Computed values

formula & space group & system & method & remark & result \\
\hline
B27 titanium monosilicide (001) & - & thickness t = 7.5 Å & WC & - & work function φ 4.10 eV \\
monoclinic InSn (010) & No. 12 & thickness t = 6.8 Å & PET-OMAD-S (machine-learned potential) & doubtful & specific surface energy 0.41 J/m² \\
hexagonal Ge$_{3}$C & No. 186 & - & PBEsol & - & unit-cell parameter a 3.595 Å; unit-cell edge length c 12.23 Å \\
tetragonal NiRu (110) & No. 123 & thickness t = 10.9 Å & r2SCAN & - & D(E) averaged from about 0.2 eV below to about 0.2 eV above E$_{F}$ 1.395 states/eV per atom \\
BiSbS3 & C2 & neutral Sb-on-Bi antisite, 30-atom cell, from the pure elements & rSCAN & doubtful: it includes the strain energy of another functional's geometry & ΔE$_{f}$ 0.30 eV \\
orthorhombic ordered Ge$_{0.5}$Sn$_{0.5}$O$_{2}$ (100) & No. 65 & thickness t = 13.1 Å & PBE & - & specific surface energy 0.93 J/m² \\
YSc2AlN4 & R3m & (11-20) surface, 4.7 Å film & LDA & - & mean nearest-neighbour (NN) spacing 1.985 Å; film thickness measured between the outermost atomic centers 3.911 Å; shortest interatomic contact 1.777 Å \\
orthorhombic Na$_{2}$Au$_{3}$ & No. 71 & - & PET-MAD-S 1.6 (machine-learned potential) & - & bulk modulus 46 GPa \\
trigonal ordered ZnS$_{0.5}$Te$_{0.5}$ & No. 156 & neutral antisite Te on the Zn sublattice ($\mathrm{Te_{Zn}}$) (site 6 of 6), supercell size: 36 atoms & PBEsol & - & total spin moment m$_{s}$ of the cell 0.089 μ_B; maximum site-projected spin moment 0.019 μ_B \\
trigonal Cd$_{5}$MgS$_{5}$Se (10$\bar{1}$0) & No. 157 & thickness t = 12.4 Å & HSE06@PBE & - & electron affinity (EA) 4.05 eV \\
Y3C2Br & P-3m1 & (11-20) surface, 7.2 Å film & LDA & - & mean nearest-neighbour (NN) spacing 2.362 Å; film thickness measured between the outermost atomic centers 5.666 Å; shortest interatomic contact 2.189 Å \\
rhombohedral PtCoO$_{2}$ & No. 166 & - & PET-OMat-S (machine-learned potential) & - & mean atomic volume 10.5 Å^3/atom \\